First-principles data

isolated neutral K–Ta diatomic system, head-on impact, CM-frame energies, lowest electronic state obtained; scalar-relativistic CCSD(T) (remark: not checked against measurements); internuclear separation at closest approach for E = 300 eV: 0.839 Å; internuclear separation at closest approach for E = 1000 eV: 0.602 Å
dried amorphous SiO2, with strained, exposed Si and 1.4 free OH per nm², Cl atom (in Cl3Hf; bonded to Hf; one of 3 alike) of the adsorbed product of the step O-H* + HfCl4 → O-HfCl3* + HCl, coverage 0.69 per nm²; HSE06 ΔSCF on r2SCAN+rVV10 geometries (remark: not checked against measurements; one small patch, and a learned potential made the glass; the surface is metastable, as it has a lower form; the product may have lower forms); Cl 2p3/2 binding energy shift relative to Cl bonded to Hf in gas-phase HfCl$_4$: -0.76 eV
otherwise H-covered Si(110), band of the bend of SiH bonded to three Si (6 modes per cell) at the reacting site before the step SiHCl3(g) → SiCl3* + H* (at two bonded surface atoms (bare Si and bare Si)), 1.3 nm² cell; PBEsol (remark: not checked against measurements); IR band intensity per simulation cell (electric field along the surface normal): 2.3 km/mol
indium gallium zinc oxide (InGaZnO$_4$) in P2/m, substitutional Rh impurity at the Ga site, Ga and Zn ordered in rows, charge +1, spin 1/2, about Cs symmetry, nucleus: Rh with 5 O at 1.86 to 2.05 Å, part of the defect and with the most spin; HSE06 (remark: transition-metal guests' couplings missed their lab check; the orbital term is left out, and may be large); principal ¹⁰³Rh hyperfine value (smallest in size): 17.4 MHz; principal ¹⁰³Rh hyperfine value (middle in size): 30.2 MHz; principal ¹⁰³Rh hyperfine value (largest in size): 97.9 MHz; core-polarization part of the isotropic ¹⁰³Rh hyperfine coupling: 13.8 MHz
reaction TaCl$_5$(g) + SiHCl$_3$(g) → Ta(SiCl$_3$)Cl$_4$(g) + HCl(g); ωB97M-V//ωB97X-D3(BJ); Eckart-barrier tunneling enhancement factor at the highest saddle point at 100 °C: 1; Eckart-barrier tunneling enhancement factor at the highest saddle point at 200 °C: 1; Eckart-barrier tunneling enhancement factor at the highest saddle point at 300 °C: 1; Eckart-barrier tunneling enhancement factor at the highest saddle point at 400 °C: 1
Al(N(CH3)2)2Cl adsorbed on Al-terminated RuAl(100); detailed balance with unit sticking on r2SCAN+rVV10//rev-vdW-DF2 (remark: the same calculation in rev-vdW-DF2 missed its lab check on binding energies); log10 of the thermal desorption rate constant k$_{des}$ in s⁻¹ at 200 °C: -14.7; log10 of the thermal desorption rate constant k$_{des}$ in s⁻¹ at 300 °C: -8.7; log10 of the thermal desorption rate constant k$_{des}$ in s⁻¹ at 400 °C: -4.4
gaseous GeHFCl, name: chlorofluorogermyl radical; CCSD(T)//ωB97X-D3(BJ) (remark: not checked against measurements); ionisation energy (vertical): 9.65 eV; adiabatic ionisation energy: 8.47 eV; electron affinity (vertical): 2.10 eV; EA_adiab: 2.85 eV; negative-ion vertical detachment energy: 3.48 eV
wurtzite ZnO in P63mc, Cu on Zn's site next to interstitial H, charge 0, Cs symmetry, local vibrational mode: the 3rd highest of 4, a bend or wag of H across its bond to O; r2SCAN; harmonic vibrational frequency: 765 cm^-1; ¹⁸O-labelled mode wavenumber in the harmonic approximation (label replacing one ¹⁶O at 0.99 Å from the H of the defect): 762 cm^-1
an isolated pair of neutral Ag and Lu atoms, lowest electronic state found, head-on collision, by centre-of-mass energy; scalar-relativistic ωB97M-V (remark: not checked against measurements); internuclear separation at closest approach for E = 1 eV: 2.059 Å; internuclear separation at closest approach for E = 3 eV: 1.928 Å; internuclear separation at closest approach for E = 10 eV: 1.702 Å; internuclear separation at closest approach for E = 30 eV: 1.458 Å; internuclear separation at closest approach for E = 100 eV: 1.183 Å; internuclear separation at closest approach for E = 300 eV: 0.948 Å
molybdenum (Mo), Ta substitutional; PBEsol (remark: this method missed its lab check); ΔE$_f$ at a hydrostatic volume change ΔV/V$_0$ = -1.5%: 53 meV; ΔE$_f$ at a hydrostatic volume change ΔV/V$_0$ = +1.5%: -52 meV; change in defect formation energy at -2% biaxial strain in the (110) plane: 83 meV; change in defect formation energy at +2% biaxial strain in the (110) plane: -70 meV; ΔE$_f$ at -1% strain under uniaxial stress along [100]: 18 meV; ΔE$_f$ at +1% strain under uniaxial stress along [100]: -16 meV
amorphous WO$_3$ surface bearing 4.1 OH groups per square nanometer, a model of the native oxide on W metal, reaction O-[C3H9Si]* + MoCl5 → O-MoCl4* + [C3H9Si]Cl at a full inhibitor layer of (dimethylamino)trimethylsilane (bound by SiMe3(NMe2) + H* → SiC3H9* + C2H7N; 2.7 per nm²), less one molecule per cell,, surface cell area 1.46 nm²; optB88-vdW//r2SCAN+rVV10 (remark: not checked against measurements; one patch of a glass that a learned potential made); ΔE$_{rxn}$ (separated reactants → adsorbed products): 0.01 eV
monoclinic diarsenic triselenide in P2$_1$/c, substitutional P impurity at the As site, site 4e (3 × Se, mean bond length 2.42 Å); DD-RSH-CAM (remark: this charge state isn't settled); d$_{NN}$(P–Se) at q = 0: 2.28 Å; off-center distance of the P dopant, charge state 0: 0.12 Å; d$_{NN}$(P–Se) at q = -2: 2.27 Å; off-center distance of the P dopant, charge state -2: 0.27 Å
O(2×2)/Ru(0001) surface with hcp-site O at 1/4 ML coverage, I atom (bonded to Si) of intact adsorbed SiH2I2, surface coverage 0.99 nm⁻²; r2SCAN ΔSCF on r2SCAN+rVV10 geometries (remark: not checked against measurements; at best metastable, as a reacted form is lower; a charge-transfer final state, so the main line may lie higher); I 3d5/2 binding energy shift relative to I bonded to Si in gas-phase SiH$_2$I$_2$ (work function of the adsorbate-free surface added): -2.80 eV; final-state contribution to the I 3d5/2 core-level shift relative to I bonded to Si in gas-phase SiH$_2$I$_2$, with the work function of the adsorbate-free surface added: -1.87 eV
Rh(CH$_2$CHCH$_2$)(CO)* fragmentation step giving Rh(CO)* + CH$_2$CHCH$_2$* on an Rh(111) slab; r2SCAN+rVV10//rev-vdW-DF2 (remark: this method puts whole depositions too far uphill; the slab's lower magnetic state isn't used); surface reaction energy ΔE, each adsorbate in its own cell: 0.05 eV
polar Pca2₁ phase of ZrO$_2$ with 6.25 cat.% Be and compensating vacancies on 3.12% of O sites, σ = 0, Zr$_{30}$Be$_2$O$_{62}$ SQS (one configuration), monodomain, direction 1 = longest axis, direction 3 = +P defined from the fluorite structure; r2SCAN (remark: not checked against measurements); d$_{33}$: -0.7 pm/V; d$_{31}$: -3.3 pm/V; d$_{32}$: -2.4 pm/V; d$_{15}$: -3.1 pm/V; d$_{24}$: 8.2 pm/V; d33,f piezo coefficient of a clamped thin film (c-axis direction): -2.36 pm/V
scandium trialuminide (Al$_3$Sc) in Pm$\bar{3}$m, substitutional Zn impurity at the Sc site; RPBE (remark: not checked against measurements); formation energy above that of the most favorable Zn site, at the Al-rich extreme where the formation energy of a native defect falls to zero: 0.20 eV; formation energy above that of the most favorable Zn site, at the Sc-rich extreme where the formation energy of a native defect falls to zero: 3.17 eV; formation energy relative to the most stable Zn site, at the midpoint of the chemical potential range: 1.68 eV
amorphous SiCN:H with a hydrogen content of 39 at.% (simulation cell Si$_{36}$N$_{22}$C$_{28}$H$_{54}$), reaction Si-C + NH3 → Si-NH2 + H-C of one molecule with one Si-C bond, site selected as typical, Si–C distance 1.85 Å, first shell of 1 N and 3 C for the attacked Si, 1 H and 3 Si for the leaving C, Si–C–neighbor angles 104°, 111°, 116°; PBE0-D3(BJ) on r2SCAN+rVV10 geometries (remark: barely checked against measurements; the glass is a bond-switching model; probably about 0.2 eV too low, to judge by coupled cluster on molecules); ΔE‡ (relative to the separated gas molecule and glass): 3.14 eV; reaction barrier measured from the molecule's most stable state beside the bond: 3.51 eV
SiH$_2$Cl surface species on NiSi(010) with Ni and Si in the outermost layer (axis lengths b < a < c); rev-vdW-DF2 (remark: some starts fell apart, so it may be short-lived); shortest Si-Si bond length at the adsorbate/surface interface: 2.37 Å; shortest Si–Ni bond length between adsorbate and surface: 2.54 Å; shortest H–Ni bond length between adsorbate and surface: 1.63 Å; r$_{max}$(Si–H), adsorbate-internal bonds: 1.61 Å; internal Si-Cl bond length of the adsorbate: 2.11 Å
gaseous NbI5, 10 Pa in a N$_2$ background of 100 Pa; unimolecular rate theory on CCSD(T)//PBE0-D3(BJ) (remark: the same calculation in ωB97M-V missed its lab check on main-group rates); common logarithm of the upper bound to the total one-step unimolecular thermal decomposition rate in s⁻¹ at 100 °C: -2.0; common logarithm of the upper bound to the total one-step unimolecular thermal decomposition rate in s⁻¹ at 200 °C: 1.1; common logarithm of the upper bound to the total one-step unimolecular thermal decomposition rate in s⁻¹ at 300 °C: 2.9; common logarithm of the upper bound to the total one-step unimolecular thermal decomposition rate in s⁻¹ at 400 °C: 4.0; T at which k$_{uni}$,max = 0.01 s⁻¹ (upper bound, all one-step unimolecular decomposition channels): 100 °C
an isolated pair of neutral Cl and Mo atoms, lowest electronic state found; scalar-relativistic r2SCAN; splitting between the two lowest-energy electron configurations found (R = 1.3 Å): 0.14 eV; splitting between the two lowest-energy electron configurations found (R = 1.4 Å): 0.08 eV; splitting between the two lowest-energy electron configurations found (R = 1.5 Å): 0.25 eV; splitting between the two lowest-energy electron configurations found (R = 1.6 Å): 0.49 eV
interstitial O in amorphous In-Ga-Zn oxide (In:Ga:Zn = 5:1:6), at a site where it rests at charge 0 as a peroxide ion, with O bonded to Ga at 1.88 Å, In at 2.37 Å, and O bonded to Zn at 2.01 Å, Zn at 2.12 Å, In at 2.36 Å; HISS (remark: a learned potential made the glass; not checked against measurements, and a related check on crystals missed; a single hole may be bound too weakly; one site in one model; includes a lasting rearrangement of the glass); transition level ε(0/-1) measured down from the CBM: 1.51 eV; transition level ε(-1/-2) measured down from the CBM: 1.22 eV; transition level ε(0/-1) measured from the VBM: 1.53 eV; transition level ε(-1/-2) measured from the VBM: 1.82 eV
adsorbed CH$_3$N(C)CHCHN(CH$_2$)CH$_2$ on the Ni-terminated (100) surface of δ-Ni$_2$Si (axis convention b < a < c); optB88-vdW//rev-vdW-DF2 (remark: the same calculation in rev-vdW-DF2 missed its lab check); ΔE$_{form}$ with CH$_4$, NH$_3$ and H$_2$ gases as the energy reference: 7.42 eV
HfO$_2$ in the amorphous state, reaction Hf-O + H2 → Hf-H + H-O of one molecule with one Hf-O bond, at one 2 Å bond picked as typical, with the attacked Hf bonded to 5 O, and the leaving O to 4 Hf at angles of 102°, 108° and 123° to the bond, at the transition state; r2SCAN+rVV10 (remark: a learned potential made the glass; other bonds change too; the attacked bond doesn't fully break; a higher saddle may lie on the way); Bader atomic charge Q of the attacked hafnium centre: 2.53 e; Bader charge q(O) of the leaving atom: -1.32 e; Bader charge on the attacking H atom of the molecule: -0.57 e; QTAIM charge of the transferred H atom: 0.62 e
clean NiAl(110), Cl atom (bonded to Ti, and to Al of the surface; one of 4 alike) of intact adsorbed TiCl4, surface coverage 1.08 nm⁻²; r2SCAN ΔSCF on r2SCAN+rVV10 geometries (remark: its lab check passed, but had no case like this); E$_B$(Cl 2p3/2) (E$_F$ = 0, calibrated to one experimental line): 198.75 eV